DFT results

WReCo₂P₂ (Pmn2₁) | SevenNet-l3i5 (machine-learned potential) | shear modulus (Hill average) 61.45 GPa | Young's modulus (Hill average) 170.6 GPa
Mn₃Co₃AsSb₂ (P6̄2m) | MACE-MPA-0 (machine-learned potential) | shear modulus (Hill average) 43.96 GPa | Young's modulus (Hill average) 116.5 GPa | elastic constant C11 168.9 GPa | elastic constant C12 85.36 GPa | elastic constant C13 81.03 GPa | elastic constant C33 165.3 GPa
ScInAlN₃ (P3m1) | PET-OMAD-S (machine-learned potential) | shear modulus (Hill average) 120.4 GPa | Young's modulus (Hill average) 303.2 GPa | elastic constant C11 389.7 GPa | elastic constant C12 135.9 GPa | elastic constant C13 102.0 GPa | elastic constant C33 431.9 GPa
FeCo2Ni3 (P4mm) | MACE-MPA-0 (machine-learned potential) | shear modulus (Hill average) 91.75 GPa | Young's modulus (Hill average) 238.0 GPa | elastic constant C11 347.5 GPa | elastic constant C12 83.22 GPa | elastic constant C13 155.0 GPa | elastic constant C33 275.9 GPa
ordered In₀.₅Ga₀.₅Se (P3̄m1) | MACE-MPA-0+D3(BJ) (machine-learned potential) | shear modulus (Hill average) 18.38 GPa | Young's modulus (Hill average) 46.68 GPa | elastic constant C11 77.08 GPa | elastic constant C12 27.33 GPa | elastic constant C13 12.62 GPa | elastic constant C33 54.12 GPa
ordered Hg₀.₈Zn₀.₂Te (I4̄m2) | PBE (remark: doubtful) | shear modulus (Hill average) 13.69 GPa | Young's modulus (Hill average) 36.42 GPa | elastic constant C11 57.33 GPa | elastic constant C12 19.82 GPa | elastic constant C13 29.93 GPa | elastic constant C33 46.98 GPa
ordered PtSe₀.₂₅S₁.₇₅ (P3m1) | PBE+D3(BJ) (remark: doubtful) | shear modulus (Hill average) 46.61 GPa | Young's modulus (Hill average) 111.2 GPa | elastic constant C11 225.0 GPa | elastic constant C12 65.40 GPa | elastic constant C13 33.70 GPa | elastic constant C33 37.03 GPa
Ta₅Nb (P2/m) | PET-OMAD-S (machine-learned potential) | shear modulus (Hill average) 26.43 GPa | Young's modulus (Hill average) 75.41 GPa | Poisson's ratio (Hill average) 0.427 | longitudinal speed of sound in a polycrystal 3.636 km/s | transverse speed of sound in a polycrystal 1.300 km/s | elastic Debye temperature 168.9 K